DFT results

the product complex in the Re(SiH3)Cl4 + SiH3Cl silylation channel of the gas-phase ReCl5 + Si2H6 reaction (triplet) was studied in ωB97X-V, where its Re–Cl distance (bond broken in the reaction) equals 3.95 Å, its Re-Cl Mayer bond order (bond broken by the reaction) equals 0.00, its Si···Si separation for the bond broken by the reaction equals 3.68 Å, its Mayer bond order of the silicon–silicon bond that breaks during the reaction equals 0.00, its separation of the rhenium and silicon atoms between which the reaction forms a bond equals 2.35 Å and its Re-Si Mayer bond order (bond formed by the reaction) equals 1.11.

a ligand-exchange intermediate for ReCl5(g) + AlH(CH3)2(g) → ReHCl4(g) + Al(CH3)2Cl(g) (triplet, with both the old and the new bonds, off the path) was studied in ωB97X-D3(BJ), where its Re–Cl distance (bond broken in the reaction) equals 2.47 Å, its Re-Cl Mayer bond order (bond broken by the reaction) equals 0.54, its Al–H distance (bond broken in the reaction) equals 1.82 Å, its Al-H Mayer bond order (bond broken by the reaction) equals 0.27, its separation of the rhenium and hydrogen atoms between which the reaction forms a bond equals 1.75 Å and its Re-H Mayer bond order (bond formed by the reaction) equals 0.61.